Relaxed structures from a DFT study of interstitial H near the interface of Al2O3 on As-terminated GaAs(001)

They can include metastable forms and reference structures, such as a clean host or a free molecule. Learned potentials proposed many of the starting structures, and made any amorphous part.

A periodic cell (Al56As56Ga48H5O78, charge -1), relaxed in r2SCAN:
243
Lattice="11.3358 0 0 0 11.3358 0 -0.0883 -0.3394 31.3893" pbc="T T T"
As 9.648 3.439 0.029
As 3.62 3.56 0.267
As 1.106 6.545 0.27
As 0.791 0.368 0.367
As 7.503 7.227 0.359
H 0.042 5.478 0.48
As 10.246 10.029 0.62
As 4.829 10.076 0.75
As 6.5 0.55 0.936
Ga 8.545 5.214 1.392
Ga 11.147 2.433 1.611
Ga 2.672 5.273 1.702
Ga 5.327 2.648 1.753
Ga 11.318 8.057 1.817
Ga 2.7 10.983 1.837
Ga 5.869 8.134 1.895
Ga 8.496 10.925 2.121
As 7.036 3.926 3.016
As 1.277 3.821 3.147
As 9.803 6.64 3.127
As 4.196 6.723 3.081
As 4.069 1.124 3.271
As 9.88 1.147 3.32
As 1.398 9.468 3.259
As 7.094 9.497 3.486
Ga 5.616 5.299 4.502
Ga 8.364 2.546 4.604
Ga 11.24 5.264 4.558
Ga 2.821 8.058 4.631
Ga 11.295 10.953 4.636
Ga 2.675 2.52 4.673
Ga 8.522 8.011 4.727
Ga 5.554 11.012 4.668
As 7.002 1.09 6.047
As 4.191 3.92 6.005
As 9.818 3.906 6.046
As 1.355 6.658 6.014
As 1.336 1.037 6.086
As 6.994 6.655 6.059
As 4.169 9.543 6.058
As 9.903 9.524 6.069
Ga 5.582 2.502 7.446
Ga 8.442 10.967 7.435
Ga 11.232 2.461 7.455
Ga 2.778 5.295 7.46
Ga 8.42 5.285 7.491
Ga -0.016 8.104 7.452
Ga 5.61 8.134 7.451
Ga 2.765 10.962 7.49
As 9.84 1.041 8.887
As 4.196 1.069 8.876
As 1.344 3.869 8.869
As 7.002 3.877 8.9
As 4.187 6.732 8.88
As 9.863 6.723 8.867
As 1.36 9.522 8.893
As 7.031 9.553 8.868
Ga 2.77 2.469 10.298
Ga 8.424 2.462 10.305
Ga 5.611 5.33 10.296
Ga 11.262 5.293 10.279
Ga 2.78 8.133 10.319
Ga 8.453 8.134 10.289
Ga 11.26 10.931 10.287
Ga 5.633 11.001 10.284
As 1.354 1.012 11.677
As 7.052 1.047 11.749
As 4.193 3.925 11.701
As 9.806 3.925 11.707
As 1.351 6.686 11.711
As 7.049 6.721 11.73
As 9.835 9.539 11.737
As 4.208 9.589 11.688
Ga 11.218 2.433 13.007
Ga 5.657 2.551 13.097
Ga 11.236 8.067 13.112
Ga 5.653 8.204 13.08
Ga 2.803 10.986 13.135
Ga 2.768 5.298 13.162
Ga 8.42 5.314 13.236
Ga 8.459 10.963 13.211
As 1.322 3.754 14.431
As 9.92 1.079 14.539
As 4.232 1.172 14.474
As 4.257 6.802 14.502
As 1.354 9.478 14.464
As 7.006 9.529 14.618
As 7.006 3.876 14.678
As 9.881 6.711 14.664
Ga 11.199 5.019 15.912
Ga 2.805 8.17 15.932
Ga 0.089 10.972 15.901
Ga 5.632 11.126 15.906
Ga 2.771 2.482 15.974
Ga 5.464 5.301 16.019
Ga 8.504 2.42 16.079
Ga 8.521 8.214 16.116
As 1.897 6.044 17.014
As 9.557 10.14 17.141
As 3.673 10.206 17.166
As 1.825 0.617 17.392
As 3.68 4.32 17.427
As 7.011 1.018 17.544
As 10.09 3.576 17.509
As 7.042 6.682 17.485
H 5.917 2.108 17.716
H 1.413 6.262 18.434
Al 8.675 5.205 18.603
Al 10.025 9.857 19.414
Al 4.232 10.31 19.514
O 9.735 6.108 19.683
Al 6.379 7.431 19.683
O 10.887 8.341 19.94
O 5.072 8.785 20.003
O 5.302 0.33 20.119
O 8.394 10.154 20.112
O 8.163 4.356 20.179
O 2.219 7.508 20.211
O 2.567 10.332 20.198
Al 7.256 0.146 20.3
O 2.72 1.985 20.312
O 5.085 6.302 20.331
Al 1.178 9.08 20.389
O 0.055 10.662 20.419
Al 1.471 0.579 20.471
O 5.458 3.283 20.477
O 8.227 1.627 20.579
Al 4.433 1.827 20.639
O 0.25 1.968 20.639
O 0.344 4.631 20.642
Al 3.931 7.599 20.669
O 2.831 4.681 20.781
Al 1.546 5.914 20.772
O 7.734 7.754 20.76
Al 7.221 3.096 20.865
Al 9.878 4.764 20.934
Al 9.587 7.426 20.902
Al 1.53 3.275 20.976
Al 4.584 4.78 21.127
Al 9.967 1.669 21.304
Al 7.863 9.232 21.846
O 9.672 3.278 22.081
O 9.597 8.903 22.128
O 7.209 10.919 22.124
O 9.732 6.072 22.167
O 1.05 9.05 22.162
O 1.764 0.632 22.336
O 4.4 1.693 22.41
O 3.761 7.772 22.4
Al 10.919 10.125 22.385
O 10.092 0.388 22.489
O 1.335 6.372 22.492
O 6.992 2.897 22.646
O 4.851 4.925 22.799
O 1.515 3.451 22.913
Al 2.079 7.914 23.005
O 4.194 10.266 22.959
Al 3.383 0.368 23.074
O 6.699 8.529 23.165
Al 4.951 8.808 23.262
Al 8.576 3.063 23.455
Al 5.55 2.356 23.556
Al 1.393 1.82 23.654
Al 1.334 5.077 23.706
Al 7.579 0.165 23.76
Al 9.553 5.954 23.895
O 11.23 10.352 24.169
O 8.635 1.537 24.255
O 6.062 0.829 24.405
O 8.518 4.527 24.38
Al 4.648 5.123 24.526
O 8.78 7.411 24.46
Al 10.077 0.415 24.558
O 2.766 1.079 24.569
O -0.068 1.841 24.574
O 11.116 5.394 24.64
O 2.767 5.641 24.582
O 8.705 10.393 24.584
O 2.081 8.489 24.652
O 5.024 3.371 24.84
Al 6.757 7.7 24.841
O 4.945 8.28 24.941
O 6.326 5.979 25.062
Al 9.155 8.875 25.381
Al 0.797 9.521 25.369
Al 7.542 4.938 25.849
Al 3.483 9.03 25.828
Al 5.658 0.308 26.064
O 4.268 10.596 26.09
O 7.607 8.524 26.296
O 10.77 8.757 26.291
Al 2.839 0.573 26.362
Al -0.031 2.057 26.366
O 4.178 5.021 26.445
Al 2.759 6.02 26.361
O 1.915 10.336 26.366
O 10.368 0.527 26.488
Al 10.839 5.158 26.479
O 1.715 2.128 26.62
Al 4.814 3.399 26.638
O 9.022 5.681 26.621
O 4.601 1.586 26.787
O 7.076 0.041 26.944
O 6.607 3.837 26.932
O 1.161 5.616 26.95
O 3.202 7.662 26.94
O 10.563 3.511 26.95
Al 7.777 8.423 28.028
Al 11.214 8.736 28.121
Al 10.456 0.325 28.268
O 2.701 0.795 28.414
Al 1.839 2.464 28.385
O 3.746 3.131 28.431
Al 8.877 5.674 28.409
O 7.479 6.763 28.536
O -0.019 1.811 28.631
O 9.492 8.632 28.62
Al 7.025 0.138 28.664
Al 4.502 1.373 28.683
Al 6.849 3.574 28.717
O 10.589 5.522 28.681
O 1.093 7.614 28.669
Al 3.017 7.698 28.73
O 0.306 10.372 28.693
O 8.505 4.045 28.879
Al 1.084 5.758 28.893
O 5.216 -0.252 28.967
O 6.284 1.932 28.983
Al 10.607 3.544 29.05
O 8.911 0.066 29.103
O 1.119 3.922 29.108
O 2.955 5.897 29.06
O 4.907 7.8 29.273
O 2.994 9.398 29.293
O 7.221 9.578 29.256
O 5.684 4.854 29.351
Al 3.933 4.486 29.627
Al 1.992 10.859 29.575
Al 6.131 6.561 29.747
Al 4.748 9.564 29.739
Al 8.912 9.789 29.939
H 3.094 0.211 30.653
H 6.841 0.356 30.879

A periodic cell (Al56As56Ga48H5O78, net moment 1 μB), relaxed in r2SCAN:
243
Lattice="11.3358 0 0 0 11.3358 0 -0.0883 -0.3394 31.3893" pbc="T T T"
As 9.62 3.399 0.034
As 1.194 0.686 0.195
As 1.083 6.515 0.228
As 3.763 3.64 0.255
H 0.001 5.463 0.413
As 7.354 7.084 0.453
As 9.44 9.289 0.599
As 4.804 10.11 0.692
As 6.489 0.554 0.923
Ga 11.181 2.321 1.544
Ga 8.582 5.14 1.47
Ga 2.622 5.232 1.694
Ga 5.386 2.65 1.782
Ga 11.288 8.044 1.761
Ga 2.743 11.107 1.813
Ga 5.75 8.159 1.937
Ga 8.38 10.815 2.128
As 1.235 3.775 3.121
As 7.052 3.915 3.061
As 9.822 6.616 3.139
As 4.129 6.691 3.08
As 1.375 9.52 3.132
As 9.86 1.042 3.216
As 4.115 1.143 3.303
As 6.983 9.471 3.548
Ga 5.591 5.296 4.516
Ga 8.396 2.466 4.573
Ga 11.238 5.226 4.567
Ga 2.748 8.082 4.578
Ga 11.278 10.926 4.594
Ga 2.659 2.515 4.664
Ga 8.492 7.989 4.718
Ga 5.513 11.01 4.738
As 4.172 3.909 6.006
As 9.812 3.856 6.03
As 1.333 6.659 5.996
As 9.889 9.506 6.045
As 1.314 1.014 6.059
As 7.011 1.073 6.058
As 6.978 6.637 6.062
As 4.106 9.522 6.06
Ga 5.576 2.49 7.445
Ga 5.58 8.122 7.446
Ga 11.293 8.087 7.446
Ga 8.442 10.945 7.44
Ga 11.229 2.434 7.454
Ga 8.408 5.246 7.478
Ga 2.764 5.3 7.453
Ga 2.726 10.947 7.495
As 9.836 1.022 8.893
As 4.181 1.051 8.864
As 1.336 3.858 8.859
As 6.991 3.858 8.904
As 4.173 6.719 8.885
As 9.845 6.695 8.856
As 1.331 9.503 8.897
As 7.016 9.535 8.86
Ga 8.418 2.444 10.309
Ga 2.765 2.458 10.292
Ga 5.601 5.316 10.3
Ga 11.251 5.276 10.277
Ga 2.764 8.122 10.323
Ga 8.437 8.111 10.283
Ga 11.248 10.915 10.301
Ga 5.622 10.987 10.28
As 1.351 1.001 11.679
As 4.187 3.906 11.705
As 9.801 3.907 11.712
As 1.34 6.67 11.715
As 7.042 6.703 11.735
As 9.819 9.519 11.739
As 4.2 9.576 11.691
As 7.041 1.031 11.754
Ga 11.219 2.421 13.015
Ga 5.651 2.536 13.107
Ga 11.225 8.054 13.115
Ga 5.648 8.189 13.081
Ga 2.802 10.978 13.14
Ga 2.763 5.281 13.164
Ga 8.415 5.297 13.242
Ga 8.452 10.949 13.216
As 1.324 3.74 14.446
As 9.92 1.063 14.547
As 4.228 1.161 14.495
As 4.255 6.784 14.504
As 1.351 9.466 14.464
As 7.003 9.513 14.625
As 7.003 3.859 14.693
As 9.874 6.695 14.672
Ga 11.202 5.013 15.919
Ga 2.797 8.149 15.925
Ga 0.087 10.952 15.906
Ga 5.627 11.101 15.916
Ga 2.771 2.474 16
Ga 5.457 5.286 16.03
Ga 8.514 2.411 16.089
Ga 8.513 8.199 16.122
As 1.89 6.045 17.032
As 9.567 10.112 17.155
As 3.676 10.168 17.175
As 1.829 0.59 17.412
As 10.097 3.573 17.521
As 3.673 4.324 17.453
As 7.028 6.678 17.509
As 7.026 0.989 17.554
H 5.931 2.075 17.748
H 1.416 6.287 18.452
Al 8.7 5.227 18.595
Al 10.084 9.853 19.416
Al 4.262 10.277 19.512
O 9.765 6.127 19.679
Al 6.427 7.414 19.729
O 10.954 8.344 19.978
O 5.318 0.31 20.099
O 5.101 8.76 20.057
O 8.461 10.174 20.131
Al 7.293 0.157 20.246
O 8.187 4.38 20.174
O 2.609 10.345 20.214
O 2.738 2.024 20.267
O 2.267 7.527 20.258
Al 1.494 0.606 20.399
O 5.49 3.26 20.423
Al 1.231 9.106 20.428
O 0.092 10.677 20.424
O 8.278 1.631 20.548
O 5.157 6.284 20.469
Al 4.449 1.81 20.578
O 0.275 1.999 20.606
O 0.381 4.674 20.66
Al 3.969 7.574 20.73
Al 7.259 3.089 20.81
O 2.86 4.724 20.831
Al 1.569 5.96 20.83
O 7.805 7.78 20.759
Al 9.907 4.778 20.919
Al 9.64 7.438 20.911
Al 1.554 3.303 20.953
Al 4.613 4.718 21.123
Al 10.003 1.68 21.277
Al 7.94 9.287 21.816
O 9.712 3.287 22.061
O 7.228 10.95 22.101
O 9.78 6.079 22.167
O 9.662 8.938 22.158
O 1.11 9.106 22.212
O 1.768 0.656 22.288
O 4.385 1.714 22.353
Al 10.981 10.168 22.423
O 10.169 0.438 22.512
O 3.796 7.76 22.471
O 7.024 2.912 22.587
O 1.365 6.439 22.558
O 4.874 4.551 22.836
O 1.508 3.477 22.911
Al 3.39 0.4 23.027
O 4.186 10.277 22.989
Al 2.116 7.993 23.095
O 6.756 8.536 23.097
Al 5.028 8.852 23.202
Al 5.464 2.606 23.426
Al 8.588 3.072 23.408
Al 1.332 1.829 23.588
Al 7.524 0.229 23.742
Al 1.343 5.097 23.722
Al 9.588 5.948 23.889
O 8.623 1.565 24.237
O -0.055 10.417 24.243
O 6 0.909 24.349
O 8.538 4.527 24.346
O 8.795 7.413 24.425
Al 10.054 0.456 24.544
O 2.706 1.097 24.521
O 8.695 10.429 24.545
O -0.061 1.872 24.615
Al 4.649 5.076 24.561
O 2.807 5.659 24.591
O 11.135 5.411 24.67
Al 6.853 7.655 24.732
O 2.149 8.7 24.748
O 4.982 3.332 24.921
O 5.066 8.267 24.88
O 6.331 5.943 24.969
Al 9.161 8.908 25.328
Al 0.826 9.671 25.528
Al 7.539 4.908 25.801
Al 3.688 8.907 25.757
Al 5.564 0.33 25.965
O 4.138 10.59 26.012
O 7.595 8.52 26.212
Al 2.84 0.693 26.255
O 10.767 8.768 26.285
Al -0.053 2.06 26.408
Al 2.779 5.99 26.394
O 10.281 0.559 26.485
O 4.224 5.048 26.466
Al 10.835 5.181 26.52
O 8.982 5.688 26.577
O 1.705 2.098 26.726
Al 4.798 3.402 26.694
O 1.729 10.615 26.745
O 4.488 1.552 26.793
O 6.937 0.003 26.894
O 6.619 3.834 26.916
O 3.253 7.65 26.914
O 10.553 3.529 26.982
O 1.184 5.597 26.957
Al 7.652 8.411 27.936
Al 11.047 8.619 28.121
Al 10.298 0.324 28.252
O 3.764 3.183 28.407
Al 8.845 5.722 28.355
Al 1.753 2.45 28.5
O 7.416 6.762 28.506
Al 6.919 0.181 28.607
O 11.226 1.774 28.629
O 10.57 5.654 28.569
O 1.088 7.659 28.628
O 9.333 8.613 28.562
Al 4.466 1.449 28.718
Al 6.875 3.599 28.695
Al 3.032 7.693 28.708
O 0.066 10.289 28.668
Al 1.837 10.654 28.704
O 2.68 0.894 28.756
O 6.271 1.969 28.922
O 8.535 4.08 28.856
Al 1.062 5.772 28.907
O 5.146 -0.166 29.017
O 2.937 5.896 29.021
O 8.757 0.037 29.07
Al 10.513 3.527 29.055
O 1.022 3.928 29.136
O 3.044 9.447 29.119
O 7.022 9.539 29.162
O 5.708 4.864 29.311
O 4.867 7.773 29.278
Al 3.964 4.524 29.612
Al 6.114 6.558 29.748
Al 4.823 9.562 29.679
Al 8.722 9.757 29.894
H 6.898 0.335 30.881
H 2.063 1.506 31.294

A periodic cell (Al56As56Ga48H5O78, net moment 1 μB), relaxed in r2SCAN:
243
Lattice="11.3358 0 0 0 11.3358 0 -0.0883 -0.3394 31.3893" pbc="T T T"
As 9.612 3.44 0.043
As 1.312 0.722 0.208
H 3.019 2.966 0.261
As 1.099 6.538 0.276
As 7.481 7.181 0.302
As 4.103 4.032 0.371
As 10.289 10.084 0.468
H 0.064 5.479 0.597
As 4.93 10.148 0.728
As 6.607 0.613 0.908
Ga 8.598 5.253 1.42
Ga 11.244 2.512 1.545
Ga 11.306 8.174 1.714
Ga 2.736 5.441 1.804
Ga 2.87 11.1 1.813
Ga 5.489 2.672 1.895
Ga 5.942 8.196 1.888
Ga 8.627 10.939 2.022
As 1.363 3.88 3.121
As 7.147 4.002 3.084
As 9.877 6.715 3.098
As 4.277 6.844 3.133
As 1.47 9.562 3.147
As 9.992 1.181 3.242
As 4.178 1.176 3.325
As 7.198 9.567 3.442
Ga 11.316 5.338 4.532
Ga 5.685 5.374 4.535
Ga 8.51 2.583 4.594
Ga 2.866 8.196 4.614
Ga 0.054 11.007 4.587
Ga 2.746 2.582 4.681
Ga 8.597 8.072 4.709
Ga 5.674 11.056 4.681
As 7.117 1.147 6.035
As 4.26 3.981 6.008
As 9.92 3.969 6.036
As 1.432 6.738 5.982
As 9.991 9.585 6.038
As 1.403 1.089 6.071
As 7.073 6.73 6.06
As 4.247 9.619 6.058
Ga 5.668 2.552 7.431
Ga 2.842 5.367 7.448
Ga 0.052 8.16 7.436
Ga 8.533 11.015 7.429
Ga 11.313 2.514 7.453
Ga 8.497 5.338 7.478
Ga 5.674 8.193 7.454
Ga 2.839 11.029 7.487
As 4.273 1.128 8.867
As 9.917 1.094 8.884
As 1.418 3.927 8.86
As 7.077 3.929 8.888
As 4.254 6.785 8.877
As 9.934 6.775 8.855
As 1.43 9.575 8.88
As 7.104 9.607 8.859
Ga 2.84 2.522 10.291
Ga 8.49 2.508 10.299
Ga -0.012 5.339 10.272
Ga 5.675 5.373 10.29
Ga 2.839 8.182 10.313
Ga 8.514 8.177 10.28
Ga -0.008 10.976 10.283
Ga 5.698 11.047 10.276
As 1.42 1.06 11.67
As 7.112 1.092 11.743
As 4.257 3.968 11.702
As 9.871 3.967 11.704
As 1.411 6.73 11.705
As 7.114 6.76 11.725
As 4.269 9.635 11.682
As 9.894 9.582 11.729
Ga 11.276 2.469 13.006
Ga 5.712 2.584 13.098
Ga 11.287 8.103 13.101
Ga 5.707 8.238 13.067
Ga 2.857 11.025 13.132
Ga 2.82 5.334 13.156
Ga 8.477 5.347 13.234
Ga 8.511 11 13.202
As 1.375 3.79 14.437
As 9.967 1.113 14.537
As 4.283 1.205 14.481
As 4.308 6.836 14.49
As 1.397 9.515 14.455
As 7.054 9.563 14.61
As 7.06 3.904 14.679
As 9.939 6.743 14.663
Ga 11.246 5.048 15.921
Ga 2.839 8.189 15.911
Ga 0.128 11.003 15.898
Ga 5.67 11.142 15.908
Ga 2.817 2.508 15.981
Ga 5.513 5.334 16.004
Ga 8.549 2.442 16.087
Ga 8.57 8.247 16.098
As 1.948 6.072 17.018
As 9.589 10.175 17.141
As 3.693 10.222 17.154
As 1.857 0.641 17.397
As 3.737 4.353 17.426
As 10.132 3.599 17.521
As 7.088 6.712 17.463
As 7.037 1.033 17.557
H 5.938 2.116 17.729
H 1.487 6.31 18.439
Al 8.686 5.207 18.6
Al 9.999 9.857 19.413
Al 4.196 10.301 19.5
Al 6.365 7.456 19.633
O 9.728 6.096 19.707
O 10.848 8.341 19.952
O 5.052 8.795 20.013
O 5.272 0.304 20.124
O 8.364 10.14 20.122
O 8.148 4.347 20.179
O 5.033 6.314 20.186
O 2.532 10.304 20.214
Al 7.228 0.142 20.262
O 2.688 1.954 20.341
O 2.176 7.479 20.278
O 5.448 3.215 20.409
Al 1.136 9.063 20.403
Al 1.439 0.559 20.491
O 0.018 10.655 20.456
O 8.218 1.604 20.588
Al 4.401 1.784 20.637
O 0.227 1.954 20.666
O 0.327 4.622 20.721
O 2.799 4.633 20.747
Al 3.912 7.596 20.652
Al 7.209 3.071 20.835
O 7.698 7.742 20.761
Al 4.568 4.748 20.881
Al 1.54 5.882 20.858
Al 9.554 7.418 20.911
Al 1.506 3.249 21.003
Al 9.86 4.754 20.952
Al 9.945 1.643 21.318
Al 7.827 9.235 21.828
O 9.649 3.256 22.089
O 9.552 8.893 22.147
O 7.16 10.918 22.13
O 9.75 6.074 22.182
O 1.003 9.02 22.181
O 1.708 0.621 22.375
O 4.346 1.676 22.419
O 3.766 7.767 22.395
Al 10.877 10.108 22.405
O 10.068 0.379 22.529
O 4.909 4.967 22.541
O 6.957 2.874 22.626
O 1.45 6.307 22.61
O 1.524 3.432 22.991
Al 2.079 7.927 22.998
O 4.114 10.267 23.022
Al 3.315 0.373 23.12
O 6.655 8.528 23.157
Al 4.919 8.829 23.258
Al 8.545 3.032 23.442
Al 5.527 2.326 23.515
Al 1.323 1.796 23.702
Al 7.517 0.146 23.774
Al 1.401 5.035 23.839
Al 9.569 5.934 23.903
Al 4.706 5.184 24.193
O 11.172 10.299 24.205
O 8.573 1.517 24.267
O 8.482 4.523 24.328
O 5.994 0.844 24.439
O 8.698 7.356 24.448
Al 10.015 0.378 24.582
O 2.688 1.05 24.637
O 11.212 1.8 24.642
O 8.634 10.364 24.592
O 4.964 3.474 24.712
O 11.125 5.372 24.684
O 2.039 8.405 24.672
O 2.959 5.463 24.759
Al 6.698 7.684 24.807
O 4.9 8.266 24.931
O 6.205 5.939 25.031
Al 9.072 8.83 25.364
Al 0.72 9.408 25.383
Al 7.527 4.936 25.781
Al 3.425 8.941 25.854
Al 5.544 0.268 26.076
O 4.157 10.56 26.136
O 7.51 8.479 26.26
O 10.667 8.658 26.282
Al 2.685 0.466 26.432
Al 11.213 1.989 26.443
Al 4.921 3.315 26.448
O 1.825 10.192 26.42
O 10.241 0.473 26.518
Al 10.807 5.123 26.541
O 8.961 5.658 26.583
Al 2.813 5.825 26.561
O 4.531 1.616 26.822
O 1.605 1.971 26.785
O 6.634 3.767 26.811
O 6.95 -0.05 26.947
O 10.485 3.467 26.98
O 1.144 5.537 26.967
O 3.238 7.538 26.971
O 3.939 4.571 27.139
Al 7.626 8.352 27.99
Al 11.044 8.611 28.116
Al 10.27 0.229 28.295
Al 8.796 5.666 28.369
O 2.623 0.548 28.465
O 7.35 6.681 28.466
Al 1.674 2.283 28.596
Al 6.84 3.505 28.638
O 10.513 5.569 28.591
O 9.32 8.543 28.601
Al 6.92 0.095 28.664
Al 4.405 1.305 28.696
O 11.134 1.708 28.696
O 1.019 7.593 28.657
O 0.135 10.26 28.663
O 8.48 4.009 28.832
Al 2.944 7.658 28.765
O 6.226 1.896 28.908
Al 0.982 5.707 28.947
O 5.129 -0.27 29.038
O 3.423 2.766 28.978
O 8.733 -0.082 29.116
Al 10.467 3.484 29.05
O 0.948 3.853 29.131
Al 3.894 4.455 29.126
O 2.831 5.872 29.063
O 5.663 4.756 29.222
O 6.995 9.45 29.24
O 4.826 7.682 29.302
O 2.981 9.336 29.385
Al 1.765 10.631 29.425
Al 6.064 6.447 29.746
Al 4.831 9.455 29.736
Al 8.704 9.62 30.008
H 6.864 0.507 30.842

A periodic cell (Al56As56Ga48H5O78, charge -1), relaxed in r2SCAN:
243
Lattice="11.3358 0 0 0 11.3358 0 -0.0883 -0.3394 31.3893" pbc="T T T"
H 2.481 1.966 0.166
As 9.574 3.396 0.168
As 3.845 3.76 0.314
As 1.097 6.549 0.278
As 7.457 7.184 0.347
As 1.412 0.86 0.386
H 0.053 5.473 0.517
As 10.219 10.09 0.498
As 4.886 10.134 0.738
As 6.568 0.587 0.929
Ga 8.52 5.243 1.464
Ga 11.182 2.436 1.676
Ga 2.69 5.335 1.733
Ga 11.194 8.153 1.674
Ga 5.446 2.68 1.798
Ga 5.88 8.149 1.891
Ga 8.554 10.862 2.045
Ga 2.861 11.041 1.95
As 7.085 3.958 3.098
As 9.834 6.68 3.123
As 4.21 6.768 3.108
As 1.318 3.853 3.162
As 1.393 9.496 3.166
As 9.899 1.103 3.306
As 4.19 1.187 3.346
As 7.114 9.52 3.47
Ga 5.631 5.34 4.533
Ga 8.445 2.547 4.619
Ga 11.272 5.31 4.555
Ga 2.813 8.128 4.603
Ga 0.009 10.958 4.614
Ga 2.714 2.551 4.695
Ga 8.544 8.039 4.716
Ga 5.634 11.036 4.708
As 4.218 3.953 6.031
As 1.384 6.703 6.011
As 1.366 1.054 6.082
As 7.072 1.113 6.077
As 9.871 3.934 6.052
As 7.025 6.691 6.07
As 9.939 9.544 6.062
As 4.191 9.577 6.052
Ga 5.621 2.523 7.452
Ga 11.272 2.482 7.458
Ga 2.8 5.335 7.465
Ga 8.451 5.305 7.488
Ga 0.004 8.127 7.453
Ga 5.628 8.164 7.45
Ga 2.796 10.987 7.491
Ga 8.494 10.982 7.45
As 4.227 1.091 8.878
As 9.881 1.064 8.9
As 1.375 3.894 8.873
As 7.035 3.899 8.905
As 9.889 6.741 8.871
As 4.212 6.76 8.888
As 1.386 9.544 8.893
As 7.059 9.574 8.87
Ga 2.8 2.491 10.297
Ga 8.453 2.479 10.308
Ga 11.284 5.309 10.281
Ga 5.636 5.351 10.295
Ga 8.473 8.149 10.289
Ga 2.799 8.156 10.322
Ga 11.292 10.949 10.293
Ga 5.66 11.019 10.284
As 1.384 1.032 11.68
As 4.22 3.943 11.703
As 9.831 3.941 11.714
As 1.372 6.703 11.714
As 7.072 6.736 11.735
As 4.231 9.609 11.691
As 9.857 9.555 11.736
As 7.076 1.064 11.753
Ga 11.242 2.445 13.008
Ga 5.678 2.566 13.098
Ga 11.25 8.08 13.11
Ga 5.67 8.216 13.078
Ga 2.826 11.004 13.137
Ga 2.789 5.311 13.158
Ga 8.438 5.326 13.238
Ga 8.48 10.974 13.209
As 1.346 3.766 14.432
As 9.94 1.088 14.537
As 4.252 1.189 14.481
As 4.274 6.811 14.501
As 1.371 9.49 14.459
As 7.023 9.54 14.616
As 7.024 3.887 14.682
As 9.896 6.724 14.668
Ga 11.217 5.03 15.904
Ga 2.818 8.179 15.922
Ga 0.101 10.975 15.897
Ga 5.652 11.135 15.902
Ga 2.787 2.493 15.982
Ga 5.473 5.306 16.017
Ga 8.522 2.427 16.075
Ga 8.526 8.222 16.117
As 1.908 6.057 17.014
As 9.564 10.148 17.136
As 3.694 10.203 17.153
As 1.841 0.613 17.39
As 3.691 4.336 17.435
As 7.03 1.024 17.544
As 10.114 3.582 17.499
As 7.038 6.685 17.494
H 5.933 2.111 17.717
H 1.413 6.27 18.433
Al 8.69 5.209 18.576
Al 10.036 9.854 19.402
Al 4.243 10.276 19.498
O 9.739 6.115 19.662
Al 6.389 7.402 19.707
O 10.899 8.336 19.936
O 5.071 8.746 20.006
O 5.305 0.305 20.091
O 8.182 4.349 20.147
O 8.408 10.146 20.112
O 2.24 7.505 20.21
O 2.577 10.316 20.168
Al 7.265 0.137 20.285
O 2.724 1.997 20.253
Al 1.48 0.574 20.406
O 5.478 3.266 20.424
O 5.122 6.272 20.441
Al 1.191 9.081 20.375
O 0.067 10.658 20.39
O 8.245 1.615 20.569
Al 4.44 1.813 20.57
O 0.257 1.965 20.615
O 0.356 4.637 20.608
Al 3.941 7.571 20.697
Al 7.242 3.086 20.825
O 2.844 4.688 20.791
Al 1.553 5.919 20.754
O 7.742 7.753 20.77
Al 1.533 3.274 20.934
Al 9.888 4.764 20.906
Al 9.59 7.428 20.886
Al 4.591 4.717 21.136
Al 9.979 1.664 21.291
Al 7.868 9.239 21.854
O 9.693 3.28 22.064
O 9.732 6.071 22.14
O 9.602 8.896 22.125
O 7.199 10.922 22.111
O 1.062 9.056 22.15
O 1.793 0.617 22.27
O 4.398 1.726 22.34
O 3.763 7.733 22.431
Al 10.926 10.11 22.377
O 10.127 0.381 22.474
O 1.347 6.374 22.477
O 7.01 2.945 22.603
O 1.491 3.449 22.877
O 4.842 4.574 22.853
O 4.182 10.261 22.911
Al 3.425 0.398 23.017
Al 2.069 7.921 23.01
O 6.682 8.519 23.156
Al 4.942 8.815 23.262
Al 5.447 2.627 23.449
Al 8.578 3.083 23.429
Al 1.364 1.797 23.553
Al 7.504 0.232 23.744
Al 1.328 5.074 23.678
Al 9.542 5.973 23.863
O 8.637 1.55 24.212
O 11.18 10.297 24.178
O 6.004 0.958 24.348
O 8.518 4.545 24.365
Al 10.037 0.39 24.519
O 2.754 1.134 24.489
O 8.761 7.415 24.453
O -0.031 1.741 24.552
Al 4.6 5.087 24.599
O 11.117 5.434 24.585
O 2.747 5.622 24.603
O 8.638 10.414 24.554
O 2.056 8.502 24.66
Al 6.74 7.678 24.821
O 4.93 3.343 24.939
O 4.921 8.246 24.931
O 6.303 5.946 25.029
Al 9.116 8.901 25.362
Al 0.767 9.522 25.407
Al 7.54 4.922 25.848
Al 3.474 9.011 25.806
O 4.239 10.605 25.931
Al 5.596 0.378 25.981
Al 2.841 0.562 26.192
Al -0.042 1.985 26.326
O 7.563 8.516 26.267
O 10.723 8.771 26.312
Al 10.831 5.109 26.384
Al 2.71 6.031 26.416
O 1.9 10.361 26.389
O 10.303 0.504 26.497
O 4.154 5.063 26.485
O 9.035 5.657 26.638
Al 4.741 3.406 26.72
O 10.588 3.472 26.725
O 4.455 1.535 26.809
O 1.676 1.895 26.78
O 6.974 0.059 26.902
O 6.588 3.828 26.922
O 1.091 5.628 26.979
O 3.143 7.697 26.963
Al 7.701 8.38 27.998
Al 11.101 8.729 28.146
Al 10.3 0.349 28.288
O 3.756 3.17 28.402
Al 8.861 5.634 28.424
Al 1.677 2.375 28.524
O 7.439 6.717 28.513
Al 6.927 0.143 28.621
O 9.382 8.629 28.611
Al 4.435 1.412 28.713
O 11.14 1.843 28.719
Al 6.831 3.564 28.703
O 1.019 7.641 28.695
O 0.195 10.391 28.703
O 10.538 5.462 28.843
Al 2.947 7.729 28.764
O 8.497 3.992 28.897
Al 1.019 5.749 28.943
O 5.127 -0.224 28.982
O 2.656 0.902 28.953
O 6.229 1.935 28.953
O 2.892 5.907 29.019
O 8.757 0.01 29.09
O 1.073 3.89 29.2
O 7.047 9.514 29.208
Al 10.536 3.561 29.342
O 5.668 4.857 29.284
O 4.833 7.779 29.28
O 2.951 9.445 29.379
Al 3.921 4.527 29.582
Al 1.773 10.78 29.575
Al 6.09 6.539 29.746
Al 4.795 9.543 29.726
Al 8.734 9.721 29.987
H 6.852 0.423 30.86
